With r2SCAN with a full core hole, we obtain for an O atom (neighbours Ga at 1.81 Å (which has 4 O), Zn at 1.90 Å (4 O), Zn at 1.95 Å (4 O)) in low-density non-crystalline InGaZnO4 (mass density 5.24 g/cm³) (quenched, defect-free, sample ID 6, 1 eV broadening applied, energy calibrant: measured ZnO peak) (remark: not checked against measurements; a learned potential made the glass) a maximum cross-section σ_max of the 1st of 3 O K-edge absorption peaks of 1.08 Mb, an O K-edge XAS peak cross-section (peak 2 of 3) of 0.59 Mb and a peak absorption cross section σ_peak at the oxygen K edge (3rd peak out of 3) of 0.54 Mb.
With r2SCAN with a full core hole, we obtain for an O atom (neighbours Zn at 1.91 Å (which has 4 O), Zn at 1.93 Å (4 O), Zn at 1.96 Å (4 O); 3.11 Å from the defect) at an O vacancy (charge +2; the missing O was bonded to 2 In and 2 Zn; nearest metals Zn at 1.8 Å, In at 2.6 Å, Zn at 2.6 Å, In at 2.7 Å and In at 3.4 Å) in amorphous oxide with a metal composition of In:Ga:Zn = 2:1:3 (1 eV broadening, energies calibrated against the measured ZnO peak) (remark: not checked against measurements; a learned potential made the glass; includes a lasting rearrangement of the glass) a maximum cross-section σ_max of the 1st of 3 O K-edge absorption peaks of 0.84 Mb, an O K-edge XAS peak cross-section (peak 2 of 3) of 0.93 Mb and a peak absorption cross section σ_peak at the oxygen K edge (3rd peak out of 3) of 0.42 Mb.
Calculations on an O atom (neighbours Ga at 1.85 Å (which has 4 O), Ga at 1.88 Å (4 O), Ga at 1.97 Å (4 O); 2.48 Å from the defect) at an O vacancy (charge +2; the missing O was bonded to 4 Ga; nearest metals Ga at 2.1 Å, Ga at 2.3 Å, Ga at 2.4 Å, Ga at 2.7 Å and Ga at 3.1 Å) in amorphous oxide of In and Ga in the atomic ratio 1:5 (1 eV broadening, energies calibrated against the measured ZnO peak) with LAK with a full core hole on r2SCAN geometries (remark: not checked against measurements; a learned potential made the glass; includes a lasting rearrangement of the glass) yield a maximum cross-section σ_max of the 1st of 4 O K-edge absorption peaks of 1.03 Mb, an O K-edge XAS peak cross-section (peak 2 of 4) of 1.11 Mb, a peak absorption cross section σ_peak at the oxygen K edge (3rd peak out of 4) of 0.55 Mb and a σ_abs at the 4th of 4 O K-edge maxima of 0.36 Mb.
With r2SCAN with a full core hole, we obtain for an O atom (neighbours Zn at 1.89 Å (which has 4 O), In at 2.16 Å (6 O), In at 2.21 Å (6 O)) in amorphous oxide of In and Zn in the atomic ratio 2:1 (quenched, defect-free, sample ID 6, 1 eV broadening applied, energy calibrant: measured ZnO peak) (remark: not checked against measurements; a learned potential made the glass) a maximum cross-section σ_max of the 1st of 3 O K-edge absorption peaks of 1.07 Mb, an O K-edge XAS peak cross-section (peak 2 of 3) of 0.56 Mb and a peak absorption cross section σ_peak at the oxygen K edge (3rd peak out of 3) of 0.59 Mb.
Calculations on an O atom (of a hydroxyl; neighbours Ga at 1.87 Å (which has 4 O), Ga at 1.91 Å (4 O); H at 1.009 Å; 1.01 Å from the defect) at interstitial H (charge +1; as a hydroxyl; nearest metals Ga at 2.4 Å, Ga at 2.5 Å, Ga at 2.5 Å, Zn at 3.0 Å and Ga at 3.1 Å) in amorphous oxide of Ga and Zn in the atomic ratio 5:1 (1 eV broadening, energies calibrated against the measured ZnO peak) with LAK with a full core hole on r2SCAN geometries (remark: not checked against measurements; a learned potential made the glass) yield a σ_peak of the O K-edge absorption (single peak) of 1.68 Mb.
With LAK with a full core hole on r2SCAN geometries, we obtain for an O atom (neighbours Zn at 1.93 Å (which has 4 O), Zn at 1.96 Å (5 O), Zn at 1.97 Å (4 O), In at 2.08 Å (5 O)) in amorphous oxide with a metal composition of In:Ga:Zn = 3:2:1 (quenched, defect-free, sample ID 3, 1 eV broadening applied, energy calibrant: measured ZnO peak) (remark: not checked against measurements; a learned potential made the glass) a maximum cross-section σ_max of the 1st of 3 O K-edge absorption peaks of 1.02 Mb, an O K-edge XAS peak cross-section (peak 2 of 3) of 0.72 Mb and a peak absorption cross section σ_peak at the oxygen K edge (3rd peak out of 3) of 0.35 Mb.